r2SCAN+U predicts that triclinic UV3O10 in P-1 has an E above hull of 0.0 meV/atom and a crystal density of 5.37 g/cm³. r2SCAN predicts that rhombohedral TlAg2ScF6 in R-3 has a V/N of 16.9 A^3/atom. r2SCAN predicts that tetragonal MgAu5Sb in P4/mmm has an intensity reflection coefficient at 450 nm of 66 %, an intensity reflection coefficient at 550 nm of 72 %, an intensity reflection coefficient at 633 nm of 80 % and an intensity reflection coefficient at 650 nm of 81 %. r2SCAN gives tetragonal LaZnGa2Al in I-4m2 an interband contribution to ε2 at 3 eV of 22 and an interband contribution to ε2 at 5 eV of 9.0.